Simulation summary

amorphous InGaZnO4, O atom (neighbours Ga at 1.85 Å (which has 4 O), Zn at 2.05 Å (4 O), Zn at 2.13 Å (5 O), In at 2.15 Å (5 O); 3.01 Å from the defect) at an O vacancy (charge 0; the missing O was bonded to 1 In, 1 Ga and 1 Zn; nearest metals Ga at 1.8 Å, In at 2.1 Å, Zn at 2.4 Å, Ga at 2.8 Å and Ga at 3.2 Å) by HSE06 on r²SCAN geometries (remark: such values missed their lab check; a learned potential made the glass; it may ionize in a larger cell) → ¹⁷O QCC (C_Q) -3.12 MHz, quadrupolar asymmetry 0.23